Simulation summary

GaZnRh2Sc4 in R-3m was studied in r2SCAN, where its average Bader charge of Sc equals 1.53 e, its average Bader charge of Rh equals -2.00 e, its average Bader charge of Zn equals -0.95 e and its average Bader charge of Ga equals -1.17 e.

Within r2SCAN, Co2La3Ge2 in Immm is found to have an average Bader charge of La of 1.32 e, an average Bader charge of Co of -0.59 e and an average Bader charge of Ge of -1.39 e.

Within r2SCAN, Zn2Rh3Ta in P4/mmm is found to have an average Bader charge of Ta of 1.53 e, an average Bader charge of Rh of -0.77 e and an average Bader charge of Zn of 0.39 e.

Within r2SCAN, HfSc2B6 in P6/mmm is found to have an average Bader charge of Sc of 1.59 e, an average Bader charge of Hf of 1.69 e and an average Bader charge of B of -0.81 e.

Al2Mg5Sr in Immm was studied in r2SCAN, where its average Bader charge of Sr equals 1.34 e, its average Bader charge of Mg equals 1.08 e and its average Bader charge of Al equals -3.37 e.

ScCuCaTe3 in C2/m was studied in r²SCAN+rVV10, where its average Bader charge of Ca equals 1.46 e, its average Bader charge of Cu equals 0.20 e, its average Bader charge of Sc equals 1.68 e and its average Bader charge of Te equals -1.12 e.

Zr3Rh5 in Cmcm was studied in r2SCAN, where its average Bader charge of Zr equals 1.69 e and its average Bader charge of Rh equals -1.01 e.

Within r2SCAN, RhCoFe in I4mm is found to have an average Bader charge of Fe of 0.48 e, an average Bader charge of Co of 0.08 e and an average Bader charge of Rh of -0.56 e.

Sm2CuS2O14Te2 in P-1 was studied in r²SCAN+U, where its average Bader charge of Sm equals 2.33 e, its average Bader charge of Cu equals 1.27 e, its average Bader charge of Te equals 2.43 e, its average Bader charge of S equals 4.08 e and its average Bader charge of O equals -1.35 e.

Tl3CmBr6 in P21/c was studied in r²SCAN+rVV10, where its average Bader charge of Tl equals 0.70 e, its mean net atomic charge of curium from Bader analysis equals 1.93 e and its average Bader charge of Br equals -0.67 e.

PdAsO4·H2O in C2/c was studied in r2SCAN, where its average Bader charge of Pd equals 1.41 e, its average Bader charge of H equals 0.66 e, its average Bader charge of As equals 2.82 e and its average Bader charge of O equals -1.11 e.

MgSbSe2Br in C2/m was studied in r²SCAN+rVV10, where its average Bader charge of Mg equals 1.69 e, its average Bader charge of Sb equals 1.08 e, its average Bader charge of Se equals -0.97 e and its average Bader charge of Br equals -0.82 e.

Within r2SCAN, Ni7CaSr2B2 in R-3m is found to have an average Bader charge of Sr of 1.18 e, an average Bader charge of Ca of 1.33 e, an average Bader charge of Ni of -0.43 e and an average Bader charge of B of -0.32 e.

Within r²SCAN+rVV10, CsK2PdO2 in Pnnm is found to have an average Bader charge of Cs of 0.78 e, an average Bader charge of K of 0.79 e, an average Bader charge of Pd of 0.05 e and an average Bader charge of O of -1.20 e.

Within r²SCAN+U, PuNaCs2Br5 in Cmc21 is found to have an average Bader charge of Cs of 0.84 e, an average Bader charge of Na of 0.87 e, an average Bader charge of Pu of 1.51 e and an average Bader charge of Br of -0.81 e.

SnLa3N in P63/mmc was studied in r²SCAN+rVV10, where its average Bader charge of La equals 1.25 e, its average Bader charge of Sn equals -2.01 e and its average Bader charge of N equals -1.75 e.

V2O5 in Cc was studied in r2SCAN, where its average Bader charge of V equals 2.33 e and its average Bader charge of O equals -0.93 e.

Sn2HgMgP4 in I-4 was studied in r²SCAN+rVV10, where its average Bader charge of Mg equals 1.62 e, its average Bader charge of Hg equals 0.21 e, its average Bader charge of Sn equals 1.05 e and its average Bader charge of P equals -0.98 e.

Al3TaTi2 in Cmmm was studied in r2SCAN, where its average Bader charge of Ti equals 0.91 e, its average Bader charge of Ta equals -0.72 e and its average Bader charge of Al equals -0.37 e.

buckhornite (AuBiPb2Te2S3) was studied in r²SCAN+rVV10, where its average Bader charge of Pb equals 1.06 e, its average Bader charge of Bi equals 1.32 e, its average Bader charge of Au equals -0.30 e, its average Bader charge of Te equals -0.10 e and its average Bader charge of S equals -0.98 e.

Within r2SCAN, Ti5Pt6Al in Cmmm is found to have an average Bader charge of Ti of 1.42 e, an average Bader charge of Pt of -1.47 e and an average Bader charge of Al of 1.74 e.

AuPt2Pd3 in P4/mmm was studied in r2SCAN, where its average Bader charge of Pd equals 0.12 e, its average Bader charge of Pt equals -0.13 e and its average Bader charge of Au equals -0.09 e.

Within r2SCAN, AgYbF4 in I4/mcm is found to have an average Bader charge of Ag of 0.83 e, an average Bader charge of Yb of 2.32 e and an average Bader charge of F of -0.79 e.

AlCa3P3 in Pnma was studied in r2SCAN, where its average Bader charge of Ca equals 1.43 e, its average Bader charge of Al equals 2.07 e and its average Bader charge of P equals -2.13 e.